Calculated properties

Pca21-phase ZrO2 in which Ge fills adjacent cation planes normal to a in turn, on 12.5% of the cation sites, no external stress, supercell composition Zr28Ge4O64 | DFT (LDA) (remark: not checked against measurements) | unit-cell edge length a: 5.185 Å | b-axis lattice constant: 4.992 Å | cell parameter c: 5.028 Å
fluorine-terminated m-HfO2(-111) with a F surface density of 18.3 nm⁻², ligand transfer F* + AlCl(CH3)2 → CH3* + AlFCl(CH3), which hands CH3 to a top Hf atom (originally bonded to 5 F and 3 O; already with 1 CH3 in place of as many F), 1.31 nm² surface cell | ωB97M-V//r2SCAN+rVV10 (remark: not checked against measurements; a surface atom is also pulled from its site; the product has a lower form; the starting surface has a lower form; the surface is metastable, as it has a lower form) | reaction energy at infinite separation of both reactants and products: 1.32 eV | desorption energy of the volatile product: 2.30 eV
adsorbed layer of CHC on Si-terminated NiSi2(111), surface cell area 1.15 nm² | optB88-vdW//rev-vdW-DF2 (remark: not checked against measurements; the surface itself rearranges; at best metastable in rev-vdW-DF2; may be far too high, as forms that rebuild the surface were set aside) | mean energy of formation per adsorbate from CH4(g) and H2(g) at 13.9 per nm²: 3.87 eV
the reaction Ti(NH3)CpCl3* → Ti(NH2)CpCl3* + H* on N/Ti-terminated TiN(100) | rev-vdW-DF2 | TS N···H distance (bond cleavage): 1.32 Å | magnitude of the TS imaginary frequency with the slab atoms held fixed: 1296 1/cm | q_Bader(ads) at the TS: -0.81 e | ΔE_ZPE‡ for the forward reaction: -0.14 eV
BaIr2In9 (P6/mmm), DFT-r2SCAN optimised crystal structure | PBEsol + Boltzmann transport with a constant mean free path (remark: not checked against measurements) | relative resistivity change in a transverse magnetic field (orbital effect, averaged over three axes, B times mean free path of 100 T nm): 1.3 % | relative resistivity change in a transverse magnetic field (orbital effect, averaged over three axes, B times mean free path of 1000 T nm): 44 % | orbital Δρ/ρ (B ∥ I, three-axis average, Bℓ = 100 T nm): 0.57 % | orbital Δρ/ρ (B ∥ I, three-axis average, Bℓ = 1000 T nm): 19 %
zincblende InP (F-43m), indium-site manganese (MnIn) | r2SCAN+rVV10 | net atomic charge of Mn from Bader analysis, defect charge state 0: 1.04 e | net atomic charge of Mn from Bader analysis, defect charge state -1: 1.02 e
amorphous InGaZnO_x (In/Ga/Zn molar ratio 10/1/1), H atom (of a hydroxyl; nearest O at 0.973 and 2.21 Å; its O has In at 2.11 Å (which has 6 O), In at 2.13 Å (6 O)) at interstitial H (charge +1; as a hydroxyl; nearest metals In at 2.6 Å, In at 2.6 Å, Ga at 2.7 Å, In at 3.1 Å and Zn at 3.2 Å) | HSE06 on r2SCAN geometries (remark: such values missed their lab check, which had only other elements; a learned potential made the glass) | C_Q(²H): 0.276 MHz | η (EFG): 0.06
one absorbed water molecule (undissociated or split into a hydroxyl pair) in an amorphous oxide with cation ratio In:Ga:Zn = 2:1:2, at a site beside a void where it rests at charge 0 as two hydroxyls, with O bonded to Zn at 1.90 Å, In at 2.18 Å, and O bonded to Zn at 2.06 Å, Zn at 2.16 Å, Zn at 2.22 Å | DD-PBE0 (remark: a learned potential made the glass; not checked against measurements, and a related check on crystals missed; one site in one model; includes a lasting rearrangement of the glass) | reaction energy for dissociation of the molecule into two hydroxyls: -0.20 eV
regular hafnium-oxygen bond near the interface of amorphous HfO2 on amorphous InGaZn4O7, 0.9 Å into the amorphous HfO2 from interface 1, total charge 0, reaction: Hf-O + H2 → Hf-H + H-O | HISS (remark: one path at one site in one model; not checked against measurements) | apparent reaction barrier measured from the isolated neutral site and gaseous H2: 1.35 eV | energy of the reaction-path end point relative to the neutral site and H2 at infinite separation: 0.32 eV
the aqueous cleavage of the Si-Ge bond of SiH(GeH3)(SiH3)-GeH3 (a cluster model of SiGe) by water, 3 further explicit waters, in pure water, associative path | ωB97M-V/C-PCM//B3LYP-D4 (remark: this method missed its lab check; the change with temperature is unreliable; rough, as its top isn't a saddle; ωB97M-V's barriers for Ge and SiGe are far above those from measured etch rates) | log10 of the Eyring rate constant per bond (s⁻¹) in pure water at 80 °C: -8.5 | log10 of the Eyring rate constant per bond (s⁻¹) in pure water at 160 °C: -6.0
amorphous Ga-Zn-O with Ga:Zn = 1:1, H atom (neighbours Zn at 1.63 Å (which has 2 O), Zn at 1.64 Å (3 O); nearest O at 2.76 and 2.82 Å) at an O vacancy holding one H (charge 0; as H on metal; the missing O was bonded to 1 Ga and 3 Zn; nearest metals Zn at 1.7 Å, Zn at 2.0 Å, Ga at 2.2 Å, Zn at 2.7 Å and Ga at 3.3 Å) | HSE06 on r2SCAN geometries (remark: a learned potential made the glass; this form is never the stable one in HSE06) | s-projected atomic spin population (PAW sphere): 0.027 electrons
Ca2Pd3Ge (R-3m) | r2SCAN + SOC (remark: not checked against measurements) | ballistic-limit conductance per cross-sectional area, current crossing the (0001) plane: 0.453 ×10¹⁵ S/m² | ballistic-limit conductance per cross-sectional area, current crossing the (10-10) plane: 0.300 ×10¹⁵ S/m² | ballistic-limit conductance per cross-sectional area, current crossing the (11-20) plane: 0.303 ×10¹⁵ S/m² | ballistic-limit conductance per cross-sectional area, current crossing the (10-11) plane: 0.319 ×10¹⁵ S/m² | mean ballistic G/A, averaged over all planes: 0.362 ×10¹⁵ S/m²